Task: estimate the PET-OMAD-S (machine-learned potential) result for Al2 As1 Ga3 Sb4 (Imm2, No. 44).
Answer: isotropic shear modulus μ (Hill approximation) 28.22 GPa, Hill Young's modulus EH 71.68 GPa, polycrystalline Poisson's ratio ν (Hill average) 0.270, empirical-model Hv 4.261 GPa, longitudinal sound velocity vl (polycrystalline) 4.241 km/s and vt (polycrystal) 2.380 km/s

Task: estimate the DFT-PBEsol result for a 2D form of H1 Sn3 (chlorine replacing the outermost hydrogen).
Answer: work function Φ 5.9 eV

Q: What does DFT-PBE give for the (111) facet of L12 PdNi₃ (Pm3̄m, No. 221) (8.4-Å-thick slab)?
A: The calculated E_gap is 0.0 eV.

Task: estimate the PET-OMat-S (machine-learned potential) result for the (110) facet of chalcopyrite CuGaS₂ (7.6-Å-thick slab).
Answer: γ_surf 0.4 J/m^2

Task: estimate the DFT-PBEsol result for a Ta_{V} center in Fe1 Ru2 V1 (Fm3̄m, No. 225) (substitution level 1/8).
Answer: ΔE_sub -0.1 eV

Q: What does DFT-PBEsol give for Cr1 Fe4 (C2/m, No. 12)?
A: The cell parameter a is 11.54 angstrom, the b is 3.949 angstrom, the lattice parameter c is 2.413 angstrom, the crystal density is 8.399 g/cm^3, the mean nearest-neighbour distance is 2.413 angstrom and the β angle of the conventional unit cell is 97.93 degrees.

Task: estimate the MACE-MPA-0 (machine-learned potential) result for a neutral Vac_{Zr} center in half-Heusler ZrCoBi (supercell size: 24 atoms, reference: pure elements).
Answer: defect formation energy 2.4 eV

Task: estimate the DFT (r2SCAN) result for Al1 Cu1 (C2/m, No. 12) (remark: doubtful: it includes the strain energy of another functional's geometry).
Answer: formation energy -0.1 eV/atom
When Al1 Cu1 (η2, C2/m) is measured, the formation enthalpy is -39.9 kJ/mol.